First-principles data

compound  symmetry  method  lowest optical phonon at the zone centre (negative if imaginary) [cm⁻¹]
NaCdAs  F-43m  PET-MAD-S 1.6 (machine-learned potential)  127.8